Relaxed structures from a DFT study of La on Hf's site next to a vacancy of O in HfSiO4 (I41/amd)

They can include metastable forms, forms that only their symmetry keeps from distorting, and reference structures, such as a clean host or a free molecule. Many lattices were held, and may come from another functional. Learned potentials proposed many of the starting structures, and made any amorphous part.

A supercell with the defect (29 Hf, 1 La, 119 O and 30 Si atoms, charge +2, net moment 1 μB), relaxed in HSE06:
179
Lattice="9.8718 3.2906 8.9562 3.2906 -9.8718 -8.9562 -3.2906 9.8718 -8.9562" pbc="T T T"
O 0.011 0.31 -16.643
Si -0.01 1.602 -15.633
O 1.221 -1.724 -15.232
O 1.199 1.598 -14.543
Hf 3.265 1.656 -14.134
O 3.288 -0.427 -13.769
O -0.024 3.723 -13.112
Si 3.306 -1.629 -12.679
Hf -0.008 1.647 -12.681
O 2.08 -4.907 -12.283
O 2.07 1.648 -12.257
O 4.497 1.634 -12.275
O 2.089 -1.621 -11.605
O 4.521 -1.609 -11.608
Si 3.294 -4.862 -11.201
Si 3.29 1.652 -11.187
Hf 0 4.937 -11.184
O -0.015 0.414 -10.782
O 6.648 0.424 -10.786
O 6.537 2.847 -10.806
O 0 2.856 -10.79
O 3.302 -6.028 -10.085
O 3.302 -3.645 -10.132
O 3.301 0.445 -10.104
O 3.293 2.866 -10.112
La 3.329 -8.281 -9.74
Hf 3.311 -1.625 -9.69
Si -0.005 1.639 -9.717
Si 6.633 1.648 -9.715
Hf 3.253 4.938 -9.708
O 1.239 -1.7 -9.281
O 5.378 -1.629 -9.287
O 5.263 4.928 -9.267
O -1.237 4.962 -9.273
O 1.187 4.969 -9.301
O 7.897 1.717 -8.681
O -1.325 8.349 -8.714
O 5.367 -4.955 -8.616
O 5.43 1.627 -8.622
O 1.211 1.653 -8.641
Hf 3.301 -4.93 -8.207
Si 6.582 -1.637 -8.198
Hf 3.306 1.655 -8.237
Si 6.493 4.88 -8.225
Si -0.015 4.979 -8.213
O 3.295 -2.857 -7.802
O 3.297 -0.423 -7.795
O 3.264 3.725 -7.797
O 3.257 6.162 -7.79
O 3.302 -6.992 -7.668
O -0.004 3.759 -7.15
O 6.571 -2.851 -7.122
O 6.599 -0.419 -7.124
O 6.551 3.699 -7.109
O 6.565 6.102 -7.144
O -0.024 6.195 -7.136
Hf -0.007 1.701 -6.786
Hf 6.551 -4.913 -6.703
Si 3.294 -1.645 -6.724
Hf 6.568 1.639 -6.705
Si 3.278 4.94 -6.72
Hf 0.025 8.246 -6.685
O 4.511 1.658 -6.356
O 2.015 -4.876 -6.292
O 4.471 -4.891 -6.292
O 8.658 1.564 -6.265
O 2.071 1.657 -6.35
O 2.101 8.245 -6.306
O 4.548 8.246 -6.302
O 4.5 -1.658 -5.636
O 8.649 -1.653 -5.629
O 2.067 -1.639 -5.65
O 2.07 4.949 -5.636
O 8.632 4.902 -5.613
O 4.503 4.963 -5.647
Si 3.292 1.658 -5.292
Si 3.246 -4.924 -5.223
Hf 6.575 -1.647 -5.218
Si 9.878 1.615 -5.184
Hf 6.571 4.923 -5.217
Hf 0 4.963 -5.226
Si 3.325 8.235 -5.226
O -0.01 0.489 -4.944
O -0.029 2.898 -4.885
O 6.577 7.158 -4.887
O 6.565 -6.142 -4.796
O 6.57 -3.716 -4.816
O 6.538 0.436 -4.8
O 6.563 2.861 -4.79
O 0.028 7.032 -4.807
O 9.838 -3.732 -4.185
O 3.333 0.439 -4.218
O 3.329 2.877 -4.216
O 3.221 -3.72 -4.121
O 9.89 0.41 -4.11
O 9.871 2.842 -4.133
O 3.296 7.021 -4.146
O 3.353 9.444 -4.139
Si -0.035 1.675 -3.832
Si 6.561 -4.924 -3.73
Hf 9.873 -1.672 -3.735
Hf 3.305 -1.638 -3.746
Si 6.568 1.641 -3.715
Hf 3.282 4.96 -3.745
Si 6.578 8.141 -3.626
O 5.364 -1.665 -3.333
O 7.789 -1.645 -3.318
O 1.241 -1.466 -3.288
O 1.213 4.955 -3.333
O 5.372 4.96 -3.326
O 7.779 4.969 -3.324
O 1.264 1.631 -2.866
O 5.341 -4.925 -2.658
O 7.811 1.621 -2.661
O 7.768 -4.918 -2.647
O 5.37 1.642 -2.594
O 5.355 8.07 -2.578
O 7.794 8.064 -2.574
Hf 3.27 1.66 -2.414
Hf 9.833 -4.959 -2.271
Si 6.57 -1.658 -2.248
Hf 9.915 1.627 -2.244
Si 6.578 4.911 -2.232
Hf 3.278 8.214 -2.22
O 9.867 -2.883 -1.865
O 3.368 -0.393 -1.87
O 3.307 3.712 -1.87
O 3.234 -2.832 -1.828
O 9.871 -0.447 -1.832
O 3.265 6.138 -1.824
O 6.544 -2.856 -1.154
O 6.56 -0.442 -1.165
O 6.621 3.688 -1.166
O 6.577 10.289 -1.243
O 6.56 6.097 -1.115
Si 9.867 -1.677 -0.788
Si 3.244 -1.594 -0.772
Hf 6.718 1.603 -0.779
Si 3.28 4.91 -0.759
Hf 6.573 8.142 -0.704
O 10.933 -5.002 -0.392
O 2.442 1.609 -0.448
O 8.705 1.587 -0.323
O 4.511 8.224 -0.307
O 4.796 1.874 0.014
O 8.65 -1.69 0.298
O 11.072 -1.677 0.31
O 4.439 -1.614 0.345
O 4.492 4.903 0.324
O 8.651 4.934 0.324
Hf 6.551 -1.668 0.729
Hf 6.556 4.924 0.742
Si 9.916 1.582 0.76
Si 3.38 1.683 0.843
Hf 6.586 11.394 0.893
O 6.664 0.379 1.159
O 6.537 2.799 1.153
O 6.574 6.977 1.173
O 6.577 9.383 1.164
O 9.883 2.848 1.776
O 3.297 0.439 1.858
O 9.879 0.403 1.909
O 3.221 2.878 1.897
Hf 9.867 -1.743 2.102
Si 6.574 1.563 2.253
Si 6.575 8.178 2.265
O 5.343 4.918 2.621
O 7.766 4.89 2.616
O 5.355 1.589 3.312
O 7.805 1.656 3.301
O 7.794 8.214 3.322
Hf 9.877 1.808 3.642
Si 6.552 4.915 3.707
O 9.877 -0.148 4.85
O 6.511 3.7 4.78
Hf 6.566 1.653 5.229
O 8.633 1.813 5.657
O 8.589 4.896 6.134
Si 9.873 0.952 6.206
